First-principles data

the aqueous half-reaction [TiCl5(H2O)]⁻ + e⁻ ⇌ [TiCl5(H2O)]²⁻ was studied in ωB97M-V/SMD//B3LYP-D4 with no outer waters and a literature proton hydration energy (remark: this method missed its lab check; the method's mean absolute error on like measurements is 0.49 V), where its standard reduction potential vs SHE equals 0.46 V.
the [NiF₄(H₂O)₂]⁻/[NiF₄(H₂O)₂]²⁻ redox couple in water was studied in PBE0-D3(BJ)/SMD//B3LYP-D4 with 12 explicit outer waters (remark: the method's mean absolute error on like measurements is 0.19 V; a species may have a lower form), where its standard reduction potential vs SHE equals 2.34 V.